DFT results

According to PBEsol, fergusonite YTaO4 [C2/c] has a relative energy E_rel (reference: P-4m2 structure) of -201.8 meV/atom.